DFT results

DFT-PBE gives a neutral Ge-on-Sn antisite (next to 3 C and 1 Ge) in Sn2Si3C4Ge (Cm) (30-atom cell) an average outward breathing displacement of the defect's nearest neighbours of -0.034 Å and a displacement d_max of the most displaced host atom of 0.269 Å.

DFT-PBE predicts that the (100) surface of Ag4Br5Na (C2/m, no. 12) (12.0 Å thick film) has an IP of 6.08 eV.